| crystal | space group | functional | net magnetization [μ_B/atom] |
|---|---|---|---|
| Li₄Mn₃In₃O₁₂ | F222, #22 | r²SCAN | 0.46 |